Simulation summary

* MgRh₄In₃ [I4/mmm, #139], Tl_In (site 1 of 2), Tl doping level: 16.7%: DFT-r2SCAN electronic DOS in a window of about ±0.4 eV centered on the Fermi energy 0.252 states/eV per atom
* ordered Ba₁.₅Sr₀.₅CaTcO₆ [P4̄, #81]: MS1 electronic DOS in a window of about ±0.4 eV centered on the Fermi energy 0.547 states/eV per atom
* ordered Hf₀.₅Ti₀.₅SSe [C2/m, #12]: DFT (LDA) electronic DOS in a window of about ±0.4 eV centered on the Fermi energy 0.331 states/eV per atom
* Nb₁₃Pd₃ [Amm2, #38], Mo_Nb (site 5 of 7), 1/26 substitution: DFT-PBEsol electronic DOS in a window of about ±0.4 eV centered on the Fermi energy 0.885 states/eV per atom
* ordered Ta₁.₅Nb₀.₅CN [P3m1, #156]: DFT (LDA) electronic DOS in a window of about ±0.4 eV centered on the Fermi energy 0.588 states/eV per atom
* Y₂Ir₃Ga [P6₃/mmc, #194], Si_Ga, 1/6 substitution: r2SCAN+SOC electronic DOS in a window of about ±0.4 eV centered on the Fermi energy 0.604 states/eV per atom
* L12 TiPt₃, Ag_Ti, 1/8 substitution: r2SCAN+rVV10 (remark: doubtful) electronic DOS in a window of about ±0.4 eV centered on the Fermi energy 0.424 states/eV per atom
* MnCo₂InN [P2/m, #10]: DFT (LDA) (remark: not the ground state) electronic DOS in a window of about ±0.4 eV centered on the Fermi energy 1.162 states/eV per atom, spin polarisation in the vicinity of the Fermi level -24.53 %, maximum atom-resolved spin moment 2.048 Bohr magnetons
* Sn2Ge5C [P1]: DFT-PBEsol electronic DOS in a window of about ±0.4 eV centered on the Fermi energy 0.095 states/eV per atom
* Zr₂Ru₃In [P4/mmm, #123], V_Zr⁰, 24-atom supercell: r2SCAN+D3(BJ)-ATM electronic DOS in a window of about ±0.4 eV centered on the Fermi energy 0.649 states/eV per atom
* NiPt₅Al₂ [I4/mmm, #139]: DFT-PBEsol electronic DOS in a window of about ±0.4 eV centered on the Fermi energy 0.681 states/eV per atom, spin polarisation in the vicinity of the Fermi level -7.41 %, isotropic shear modulus μ (Hill approximation) 105.8 GPa, VRH Young's modulus 277.2 GPa, highest Gamma-point phonon wavenumber of the calculated cell 259.9 cm-1, maximum atom-resolved spin moment 0.314 Bohr magnetons
* BaPt₂Ga₂ [I4/mmm, #139], Sr_Ba, 1/5 substitution: DFT-PBEsol electronic DOS in a window of about ±0.4 eV centered on the Fermi energy 0.530 states/eV per atom
* Sr₃ScIn₁₂ [P4/mmm, #123]: TASK electronic DOS in a window of about ±0.4 eV centered on the Fermi energy 0.431 states/eV per atom
* IrAgBi₂O₈ [P2/m, #10], V_O⁰ (site 2 of 3), 24-atom supercell: DFT-HSE06 electronic DOS in a window of about ±0.4 eV centered on the Fermi energy 0.354 states/eV per atom
* NbMoPt₂Al₄ [Pmm2, #25], V_Mo⁰, 32-atom supercell: DFT-r2SCAN electronic DOS in a window of about ±0.4 eV centered on the Fermi energy 0.523 states/eV per atom
* MgLa2Ga2 [P4/mbm], Zn substituting for Ga, 1 in 12: TM electronic DOS in a window of about ±0.4 eV centered on the Fermi energy 1.081 states/eV per atom
* ScBiS2 [C2/c]: DFT-HSE06 electronic DOS in a window of about ±0.4 eV centered on the Fermi energy 0.122 states/eV per atom
* NaSrTa₂O₆ [Cmmm, #65], V_Ta⁰, 30-atom supercell: HSE03+SOC electronic DOS in a window of about ±0.4 eV centered on the Fermi energy 0.435 states/eV per atom
* BaSrMgPd [R3m, #160]: vdW-DF3-opt1 electronic DOS in a window of about ±0.4 eV centered on the Fermi energy 0.776 states/eV per atom
* MnV₃Cr₃Ru [Pmmm, #47]: OFR2 electronic DOS in a window of about ±0.4 eV centered on the Fermi energy 0.721 states/eV per atom
* FeGa₅ [I4/mcm, #140], Zn_Ga (2-fold site), 1/20 substitution: HSE12s electronic DOS in a window of about ±0.4 eV centered on the Fermi energy 0.278 states/eV per atom, spin polarisation in the vicinity of the Fermi level -23.22 %, maximum atom-resolved spin moment 3.090 Bohr magnetons
* Hf₂CrIn [P4/mmm, #123], Cd_In, 1/8 substitution: DFT-HSE06 electronic DOS in a window of about ±0.4 eV centered on the Fermi energy 0.416 states/eV per atom
* Zr2Ti2NbN5 [R3m], neutral Nb-on-Zr antisite (site 2 of 2), 40-atom cell: mBEEF (remark: doubtful: the cells may differ in a second way, such as a distortion that only some of them made, so their differences needn't come from the stated change) electronic DOS in a window of about ±0.4 eV centered on the Fermi energy 0.379 states/eV per atom
* Sc6ZnTe2 [P-62m]: DFT-HSE06 electronic DOS in a window of about ±0.4 eV centered on the Fermi energy 0.748 states/eV per atom
* MnP-type platinum silicide: DFT-PBEsol electronic DOS in a window of about ±0.4 eV centered on the Fermi energy 0.237 states/eV per atom
* Y2Ir3Rh [R-3m], Co substituting for Rh, 1 in 4: DFT-HSE06 electronic DOS in a window of about ±0.4 eV centered on the Fermi energy 0.523 states/eV per atom
* Mg₃Al₁₃ [Amm2, #38], Mn_Mg (next to 10 Al and 2 Mg), 1/6 substitution: r2SCAN+rVV10 electronic DOS in a window of about ±0.4 eV centered on the Fermi energy 0.349 states/eV per atom, spin polarisation in the vicinity of the Fermi level -2.85 %, net magnetic moment of the simulation cell (spin only) 3.372 Bohr magnetons, maximum atom-resolved spin moment 3.640 Bohr magnetons
* Sc₂Hf₂BiAs [Imma, #74]: EV93 electronic DOS in a window of about ±0.4 eV centered on the Fermi energy 0.788 states/eV per atom
* MoPt₆Pd [P4/mmm, #123], V_Mo⁰, 32-atom supercell: MS-PBEl electronic DOS in a window of about ±0.4 eV centered on the Fermi energy 1.022 states/eV per atom
* ordered V₃W₀.₅Mo₀.₅ [Amm2, #38], Ta_Mo, 1/4 substitution: r2SCAN+rVV10 electronic DOS in a window of about ±0.4 eV centered on the Fermi energy 1.273 states/eV per atom
* MgSc2Hf [R-3m], neutral Hf vacancy, 36-atom cell: DFT-HSE06 electronic DOS in a window of about ±0.4 eV centered on the Fermi energy 0.825 states/eV per atom
* Ti₂SnS₆ [P3̄1m, #162], Bi_Ti, 1/6 substitution: DFT (LDA) electronic DOS in a window of about ±0.4 eV centered on the Fermi energy 0.297 states/eV per atom